Relaxed structures from a DFT study of the aqueous cleavage of the Si-Cl bond of Si(SiH3)3-Cl (a cluster model of silicon after a halogen's etch) by OH⁻; no further explicit waters

They can include metastable forms and fragments. Learned potentials proposed many of the starting structures.

The reactants' complex (1 Cl, 10 H, 1 O and 4 Si atoms, charge -1, singlet), relaxed in B3LYP-D4 in a continuum of water:
16
pbc="F F F"
Si -0.473 -1.917 0.476
Si 0.801 -0.015 -0.042
Si -0.262 1.562 -1.416
Si 1.702 0.973 1.887
Cl 2.466 -0.725 -1.166
O -3.5 -0.757 -1.578
H -0.929 -2.587 -0.767
H 0.384 -2.857 1.246
H -1.641 -1.53 1.306
H -0.681 0.931 -2.692
H 0.703 2.655 -1.709
H -1.443 2.128 -0.716
H 2.46 -0.04 2.666
H 0.6 1.513 2.725
H 2.616 2.08 1.505
H -2.802 -1.411 -1.725

The products' complex (1 Cl, 10 H, 1 O and 4 Si atoms, charge -1, singlet), relaxed in B3LYP-D4 in a continuum of water:
16
pbc="F F F"
Si -1.766 -1.299 1.119
Si -0.313 0 -0.191
Si 0.432 1.824 1.1
Si 1.558 -1.315 -0.754
Cl 0.448 2.192 -3.403
O -1.174 0.483 -1.533
H -2.955 -0.512 1.545
H -2.243 -2.493 0.37
H -1.049 -1.763 2.336
H 1.048 1.319 2.358
H 1.452 2.632 0.379
H -0.699 2.722 1.461
H 2.581 -0.533 -1.5
H 2.189 -1.832 0.492
H 1.163 -2.479 -1.594
H -0.672 1.055 -2.185
